compound, case, theory, remark, carbon 1s ionisation energy referred to the adsorbate-free surface's vacuum level after calibration against a single measured line [eV]
amorphous Si3N4 with 4.3 NH2 and 4.3 NH per nm², "C atom (bonded to 3 H and N; C-N 1.48 Å; one of 7 alike) of intact adsorbed Hf(NMe2)4, coverage 0.86 per nm²", r2SCAN ΔSCF on r2SCAN+rVV10 geometries, "its lab check passed, but had no case like this; one small patch, and a learned potential made the glass; the surface is metastable, as it has a lower form; a bond of the surface opens", 289.87